Simulation summary

ordered Mo0.5W1.5Ta (Amm2, No. 38) by TPSS => DOS within ~0.2 eV of EF 0.444 states/eV per atom
RhCu2Ga (P4/mmm, No. 123) by hybrid DFT (HSE06) => DOS within ~0.2 eV of EF 0.165 states/eV per atom, ⟨vF⟩ 8.601 10⁵ m/s
Y2Ir2Li (Immm) by DFT (r2SCAN) => DOS within ~0.2 eV of EF 0.382 states/eV per atom, unscreened plasma energy averaged over polarisation directions 4.103 eV, mean ρ0 × λ over crystal directions 18.26 10⁻¹⁶ Ω m²
YCu2Sn (I4/mmm, No. 139), using the YRh2Sn cell parameters by AM05 => DOS within ~0.2 eV of EF 0.332 states/eV per atom, ⟨vF⟩ 7.178 10⁵ m/s
TiIrGeSi (Cmmm, No. 65), using the RuIrGeSi cell parameters by DFT (r2SCAN) => DOS within ~0.2 eV of EF 0.657 states/eV per atom
PtAu3 (P-6m2, No. 187) by WC => DOS within ~0.2 eV of EF 0.378 states/eV per atom, ⟨vF⟩ 9.003 10⁵ m/s
Rb2MoI4Br2 (I4/mmm, No. 139) by DFT (LDA) => DOS within ~0.2 eV of EF 0.481 states/eV per atom, spin polarization around the Fermi energy 99.67 %, highest spin magnetic moment among all atomic sites 1.702 μ_B
Hf2ZrCN (R3m, No. 160) by DFT (PBEsol) => DOS within ~0.2 eV of EF 0.665 states/eV per atom, unscreened plasma energy averaged over polarisation directions 3.048 eV, Drude plasma frequency for light polarized in the basal plane 3.272 eV, intraband plasma frequency ωp (E ∥ c) 2.542 eV, mean ρ0 × λ over crystal directions 13.71 10⁻¹⁶ Ω m², ρ0λ within the basal plane 12.18 10⁻¹⁶ Ω m²
PdRh2 (Immm, No. 71) by SCAN+rVV10 => DOS within ~0.2 eV of EF 1.631 states/eV per atom, ⟨vF⟩ 3.357 10⁵ m/s
Ti4ZnCoN2 (Amm2, No. 38), under biaxial strain of +1.2% in the (010) plane by hybrid DFT (HSE06) => DOS within ~0.2 eV of EF 0.413 states/eV per atom, strain energy Es 4.398 meV per atom, average in-plane normal stress (+ tensile, − compressive) 4.845 GPa
BaSrCuAs2 (Cmc2_1, No. 36) by DFT (r2SCAN) (remark: doubtful: it relaxed to a cell whose proportions differ from the given one's by over 8%) => DOS within ~0.2 eV of EF 0.593 states/eV per atom, Voigt–Reuss–Hill shear modulus 18.23 GPa, modulus of elasticity (Hill average) 47.07 GPa, Poisson's ratio νH in the Hill approximation 0.291, aggregate compressional wave velocity VP 3.525 km/s, S-wave velocity of the polycrystalline material 1.913 km/s
molybdenum diphosphide (C2/m, No. 12) by DFT (PBEsol) => DOS within ~0.2 eV of EF 0.219 states/eV per atom, Voigt–Reuss–Hill shear modulus 126.5 GPa, modulus of elasticity (Hill average) 312.3 GPa, Poisson's ratio νH in the Hill approximation 0.234, aggregate compressional wave velocity VP 7.719 km/s, S-wave velocity of the polycrystalline material 4.549 km/s
rock salt tantalum(IV) carbide by MS-PBEl => DOS within ~0.2 eV of EF 0.302 states/eV per atom, ⟨vF⟩ 9.860 10⁵ m/s
ScAu2Si2 (I4/mmm, No. 139) by hybrid DFT (HSE06) => DOS within ~0.2 eV of EF 0.197 states/eV per atom, second-order elastic constant C11 126.3 GPa, second-order elastic constant C12 141.2 GPa, second-order elastic constant C13 113.8 GPa, second-order elastic constant C33 206.4 GPa, second-order elastic constant C44 50.40 GPa
NaRhF6 (R-3, No. 148) by BLYP => DOS within ~0.2 eV of EF 0.871 states/eV per atom, spin polarization around the Fermi energy -100 %, highest spin magnetic moment among all atomic sites 1.173 μ_B
WNbS2Se2 (P-6m2) by r2SCAN+D3(BJ) => DOS within ~0.2 eV of EF 0.436 states/eV per atom
hexagonal gallium monotelluride (P6_3/mmc, No. 194), ε_[1-100] = -2.4%, uniaxial by rVV10 => DOS within ~0.2 eV of EF 0.024 states/eV per atom, strain energy Es 3.421 meV per atom, uniaxial tensile stress (negative in compression) -1.468 GPa
1T-MnSe2 (P-3m1), +2.25% biaxial strain in the (0001) plane by r2SCAN+rVV10 => DOS within ~0.2 eV of EF 0.267 states/eV per atom, ⟨vF⟩ 4.895 10⁵ m/s, spin polarization around the Fermi energy 76.87 %, highest spin magnetic moment among all atomic sites 3.524 μ_B, strain energy Es 6.665 meV per atom, average in-plane normal stress (+ tensile, − compressive) 2.240 GPa [experimental value: unstrained MnSe2 (pyrite, Pa-3): ordered moment = 5 μB (for Mn)]
V3Mo (Immm, No. 71) by MS0 => DOS within ~0.2 eV of EF 1.296 states/eV per atom, ⟨vF⟩ 3.401 10⁵ m/s
LiZrCu4 (F-43m, No. 216) by BEEF-vdW => DOS within ~0.2 eV of EF 0.594 states/eV per atom
WGa2 (Cmcm, No. 63) by DFT (r2SCAN) => DOS within ~0.2 eV of EF 0.236 states/eV per atom
W4NiGaC2 (P-6m2), on the lattice of V4NiGaC2 by DFT (r2SCAN) => DOS within ~0.2 eV of EF 0.712 states/eV per atom
Ni5PTe2 (I4/mmm, No. 139), using the Ni5AsTe2 cell parameters by HISS => DOS within ~0.2 eV of EF 0.377 states/eV per atom
distrontium copper trioxide (Immm, No. 71), ε_[001] = +2%, uniaxial by rev-vdW-DF2 => DOS within ~0.2 eV of EF 0.129 states/eV per atom, strain energy Es 2.882 meV per atom, uniaxial tensile stress (negative in compression) 3.247 GPa